| Compound | Symmetry | System | Method | Remark | Mean electron mass [m_e] |
|---|---|---|---|---|---|
| AuPSeS | P1, triclinic | - | HSE06+D3(BJ) | - | 0.28 |
| Zn5Mg2STe6 | R3m, rhombohedral | - | GGA-PBEsol | - | 0.17 |
| ScNa2O6I | R-3, rhombohedral | - | r2SCAN meta-GGA | - | 0.70 |
| CuAu-ordered GaAlN2 | P-4m2 | at 4 GPa | DFT-LDA | - | 0.30 |
| Ag2InGaF6 | C2/m | - | MGGAC | - | 0.63 |
| CdZnMg4O6 | C2/m, monoclinic | - | OFR2 | - | 0.29 |
| In2Ca2S5 | P-3m1, trigonal | - | DFT-LDA | - | 0.17 |
| TlScGeI6 | P312, trigonal | - | MGGAC | doubtful | 2.66 |
| IrCdRbBr5Cl | P1, triclinic | - | r2SCAN meta-GGA | doubtful | 3.18 |
| GaInSc6N8 | R3m, rhombohedral | - | r2SCAN meta-GGA | - | 0.46 |
| CdBa2S3 | Immm, orthorhombic | - | v2-sregTM | - | 0.31 |
| MoVNbO8 | Cm, monoclinic | - | DFT-LDA | - | 1.08 |